First-principles data

formula  symmetry  case  functional  density of states within about 0.4 eV of the Fermi level [states/eV per atom]
Ti3Ni4  R-3  Fe substituting for Ni (8-fold site), 1 in 16  SOGGA11  0.877
Pd5Al3  Pbam  substitutional Au impurity at the Pd site (next to 5 Al and 7 Pd), 1 of 20 replaced  r²SCAN+SOC  0.332